MnFeGe (Pmmn) (under 2 GPa pressure) was studied in LDA, where its net magnetization equals 1.57 μB/atom.